First-principles data

diffusion of the pair of substitutional Cu and a vacancy on Ni sites along the Σ3 (112)[1-10] symmetric tilt grain boundary in CsCl-type NiAl by PBEsol (remark: not checked against measurements; may depend on the cell's width) -> segregation energy relative to the same defect in bulk NiAl (negative = favourable) -0.16 eV